1. Zn0.1875Cd0.8125S0.9375Se0.0625–Hg0.5Mg0.5Se heterointerface, pseudomorphic on InP(001): HSE06+SOC barrier height for electrons going from Zn0.1875Cd0.8125S0.9375Se0.0625 to Hg0.5Mg0.5Se -0.296 eV, barrier height for holes going from Zn0.1875Cd0.8125S0.9375Se0.0625 to Hg0.5Mg0.5Se -0.452 eV, calculated band gap Eg of Zn0.1875Cd0.8125S0.9375Se0.0625 2.105 eV, calculated band gap Eg of Hg0.5Mg0.5Se 1.357 eV
2. Pm-3m TmMg(100) on Fm-3m KH(100): r2SCAN+rVV10 (remark: this method failed a lab check: work of separation) interface separation energy 0.53 J/m^2
3. C in place of Si at the interface of SiO2 on Si(111), abrupt model, 1.95×10¹⁴ per cm²: HSE06 (remark: energies inside the oxide are probably several eV too high; an idealized interface; this method failed its lab check) E(Si site, interior of Si) − E(main interface site) 0.88 eV, E(Si site, 2nd atomic layer of Si) − E(main interface site) 0.00 eV, energy for Si-site substitution in the SiO2 interior with respect to the main interfacial site 5.10 eV
4. TaCo2Te2 bilayer: r2SCAN+rVV10 (remark: this method failed a lab check: work of separation) separation work 0.377 J/m^2
5. InF3(01-12)/MgAl2C2(0001) stack: r2SCAN+rVV10 interface separation energy 1.29 J/m^2, closest atomic contact across the interface 1.83 Å, interface dipole potential step ΔV 0.44 eV
6. PaAs2(001)/NiO(100) stack: r2SCAN+rVV10 (remark: this method failed a lab check: work of separation) interface separation energy 1.39 J/m^2
7. PdCoO2 contact to Cd2SeTe(001): r2SCAN with HSE06 band edges (remark: this method failed a lab check: a barrier's change between two contacts on one III–V crystal; this method failed a lab check: a barrier's change between two nitrides or other such compounds on Si or Ge) n-type barrier height 0.31 eV, p-type barrier height 0.79 eV
8. a-HfO2 with a crystalline Ti3AlC4 overlayer, with 7 interfacial O atoms per nm²: r²SCAN (remark: a learned potential made the glass) work function of the metal surface exposed by separating the interface 5.609 eV